DFT results

Within MACE-MPA-0 (machine-learned potential), the point defect Sb_{Hg} in CuHg₂GaSe₄ (I4̄2m) (1/8 substitution) is found to have a substitution energy of 1.1 eV.

MgLaCuGa₂ (I4̄m2) was studied in WC, where its density of states within about 0.2 eV of the Fermi energy equals 0.471 states/eV per atom.

Fe5Pt3PdNi (P4mm) was studied in r²SCAN, where its min. optical phonon freq. at Γ (imag. as negative) equals 43.03 cm⁻¹.

Within r²SCAN, the (100) surface plane of Cu₅Sn (Cmmm) (7.6 Å slab) is found to have a specific surface energy of 1.3 J/m².

A neutral B vacancy in YNi5B2 (Immm) (32-atom cell) was studied in LDA, where its density of states within about 0.4 eV of the Fermi energy equals 0.602 states/eV per atom.

PdAuIn (R3̄m) was studied in PBEsol, where its density of states within about 0.2 eV of the Fermi energy equals 0.410 states/eV per atom.

The (001) surface of Ca8Mg2Rh (C2/m) (6.7 Å film) was studied in HSE06, where its density of states within about 0.2 eV of the Fermi energy equals 0.768 states/eV per atom.

The (010) surface plane of Na₂ZrSe₃ (C2/m) (6.0 Å slab) was studied in HSE06, where its electron affinity (EA) equals 4.4 eV.

Within vdW-DF-cx, the (010) surface plane of Y₃CoTe (P2₁/m) (5.8 Å slab) is found to have a density of states within about 0.2 eV of the Fermi energy of 0.971 states/eV per atom.

A neutral W vacancy (4-fold site) in W2V2S5Te3 (Pm) (24-atom cell, from the pure elements) was studied in r²SCAN+D3(BJ), where its defect formation enthalpy ΔHf equals 3.5 eV.

Ru₃Co₃Ni₂Al₄ (P2/m) was studied in PBEsol, where its average volume per atom equals 12 Å³ per atom.

Within HSE06, the (112̄0) surface plane of KLuO₂ (R3̄m) (8.4 Å slab) is found to have a mean NN distance of 2.297 Å, a distance between the top and bottom atomic planes of the slab of 7.337 Å and a min. internuclear distance of 2.092 Å.

Within vdW-DF-cx, the (101) surface of IrPtSn4 (P4/mmm) (14.8 Å film) is found to have a work function of 4.4 eV.

Within HSE06, the (110) surface plane of Y₄AgAl₃ (P4/mmm) (10.0 Å slab) is found to have a computed band gap of 0.0 eV.

Within HSE06, the (110) surface plane of Zr₄CoGa (P4/mcc) (9.2 Å slab) is found to have a density of states within about 0.2 eV of the Fermi energy of 0.820 states/eV per atom.

A (010) film of Mg2Zn3Al2 (about 10 Å thick (on the ordered crystal's own axes), with Ag for the outermost Mg) was studied in HISS, where its computed band gap equals 0.0 eV.

ScHf₂Zr₃N₆ (C2/m) was studied in r²SCAN, where its density of states within about 0.4 eV of the Fermi energy equals 0.273 states/eV per atom.

CeTiGe (P4/nmm) was studied in PBEsol+SOC, where its total magnetic moment per atom equals 0.1 μ_B/atom.

The point defect Zn_{Au} (q = 0) in Ni₂AuZn (P4/mmm) (32-atom cell, μi = μi(pure element)) was studied in LDA (remark: doubtful: it includes the strain energy of another functional's geometry), where its defect formation enthalpy ΔHf equals -0.5 eV.

Within HSE06, the point defect Sbᵢ (q = 0) in In₃AsSb₂ (Cm) (24 atoms/cell) is found to have a density of states within about 0.4 eV of the Fermi energy of 0.317 states/eV per atom.

Ag₄Cu (P4/mmm) was studied in r²SCAN, where its density of states within about 0.2 eV of the Fermi energy equals 0.272 states/eV per atom.

Within r²SCAN+rVV10, a 2D sheet of dithallium oxide (R3̄m) (4 layers thick) is found to have a CBM effective mass of 0.35 m_e.

Within r²SCAN, GeSi3C3Sn (P3m1) is found to have a density of states within about 0.4 eV of the Fermi energy of 0.114 states/eV per atom.

The point defect Sr_{U} (18-fold site) in UCo₄B (P6/mmm) (1/6 substitution) was studied in PBEsol (remark: doubtful), where its density of states within about 0.4 eV of the Fermi energy equals 1.183 states/eV per atom, its DOS spin polarization near EF equals -32.39 %, its total spin magnetic moment of the cell equals 6.292 μ_B and its maximum atom-resolved spin moment equals 1.245 μ_B.